First-principles data

[r2SCAN] tetragonal ScMnRu₂ (P4/mmm): logarithmic derivative of the magnetic moment with respect to volume = 1.09, bulk modulus B = 168 GPa
[r2SCAN] orthorhombic Mg₃Pt₂In (Cmmm): energy width ΔE of the hyperbolic window = 0.00 eV, avg. Im ε_inter for λ from 800 to 2500 nm = 44
[r2SCAN] tetragonal Sc₅Mg (P4/mmm): E_f = 0.02 eV per atom
[r2SCAN+U] monoclinic Rb₂NaUCl₈ (P2/m): distance between the nearest uranium and chlorine atoms = 2.53 Å, distance between the nearest sodium and chlorine atoms = 2.55 Å, distance between the nearest rubidium and chlorine atoms = 3.10 Å